Computed values

formula  symmetry  theory  volume [Å³/atom]
intermetallic TaNbW2Co8  P3m1  r2SCAN meta-GGA  12.0